Computed values

r2SCAN meta-GGA run on Pb3SnSe3Te (P4mm), (110) surface, 6.3 Å film finished: surface energy = 0.15 J/m2
BEEF-vdW run on orthorhombic CaHf2Ir2 (Fmmm) finished: volume = 22.4 Å³/atom
HSE06 hybrid DFT run on AlCu (P21/m) finished: calculated band gap = 0.00 eV; vs experimental value: AlCu (C2/m): band gap 0 eV (metallic, no gap)
r2SCAN meta-GGA run on cubic Ag3Hg (Pm-3m) finished: density of states within about 0.4 eV of the Fermi level = 0.266 states/eV per atom
rVV10 run on PtPd3Se8 (C2/m), sheet, 2 layers finished: cleavage energy = 0.71 J/m2
GGA-PBEsol run on Sc3Pd2In3 (P-62m) finished: volume = 19.8 Å³/atom
MACE-MPA-0 (machine-learned potential) run on monoclinic Y3Sc2AlN6 (C2/m), neutral Sc on the Y site (site 2 of 2), relative to the pure elements, supercell of 36 atoms finished: defect formation energy = -0.58 eV
MACE-MPA-0 (machine-learned potential) run on monoclinic TiIrRh (P2/c) finished: energy of formation = -0.71 eV/atom